Simulation summary

Formula; Case; Method; Remark; Adsorbate-induced vacuum level shift relative to the adsorbate-free surface [eV]
a-SiO2 capped with 2.1 trimethylsiloxy and 2.1 OH groups per nm²; reacted tBuCOOH (turned into C6H13O2 (with CH3 from the slab, on Si)), adsorbed at an areal density of 0.69/nm²; r²SCAN on r²SCAN+rVV10 geometries; "one small patch, and a learned potential made the glass; the surface is metastable, as it has a lower form; other products may be lower"; 0.25
Ge(100)-(2×1):H,OH with one of each on every dimer and all OH along the same edge of the row; reacted NF3 (split into F2N (on Ge) and F (on Ge)), adsorbed at an areal density of 0.78/nm²; r²SCAN on r²SCAN+rVV10 geometries; other products may be lower; 0.35
Si0.5Ge0.5(100)-(2×1), with one Cl on each dimer atom; intact adsorbed pyridine, coverage 0.82 per nm²; r²SCAN on r²SCAN+rVV10 geometries; "one random arrangement of the alloy; a bond of the surface opens"; -1.48
F-terminated m-HfO2(-111) (18.3 F nm⁻²); intact adsorbed ClF3, adsorbed at an areal density of 0.76/nm²; r²SCAN on r²SCAN+rVV10 geometries; "the surface is metastable, as it has a lower form; partly dissociated, with a bond stretched by over 18%; a bond of the surface opens"; -0.62
pristine α-Al2O3(0001); intact adsorbed COS, adsorbed at an areal density of 0.73/nm²; r²SCAN on r²SCAN+rVV10 geometries; -; 0.23